First-principles data

compound & space group & system & functional & phonon-limited resistivity at 300 K [μΩ cm] \\
\hline
CdYZn$_4$ & P6/mmm & cell parameters taken from MgYZn$_4$ & r2SCAN & 19.7 \\
RuNiCu2Al4 & Pmmm & - & PBEsol & 12.6 \\
VNbC$_2$ & P$\bar{6}$m2 & cell parameters taken from TaNbC$_2$ & PBEsol & 33.2 \\
NbCu$_3$ & P4/mmm & - & PBEsol & 12.9 \\